RuAl(110) on YAlO3(001) (orthorhombic perovskite structure) was studied in r2SCAN+rVV10 with HSE06 band edges, where its electron Schottky barrier equals 3.50 eV.

Within r2SCAN with HSE06 band edges, the H-terminated diamond(111)–PdGa interface (remark: this method failed its lab check) is found to have an electron Schottky barrier of 4.73 eV and a hole Schottky barrier of 0.57 eV.

I4/mcm Zr2Ni(101) on R3c LiTaO3(11-20) was studied in r2SCAN+rVV10 with HSE06 band edges (remark: this method failed a lab check: a barrier's change between two metals on one substrate), where its electron Schottky barrier equals 0.48 eV and its hole Schottky barrier equals 4.77 eV.

the AlN(0001)–Cr3Ga interface was studied in r2SCAN with HSE06 band edges (remark: this method failed its lab check), where its electron Schottky barrier equals 2.33 eV and its hole Schottky barrier equals 3.28 eV.